LaCoNi [P-6m2], zinc dopant on a cobalt site, 1 out of 8 / r²SCAN (remark: doubtful) / substitution energy E_sub -1.8 eV
AlB7Sb8 [Imm2] / PET-OMat-S (machine-learned potential) / formation energy from the elements 0.5 eV atom⁻¹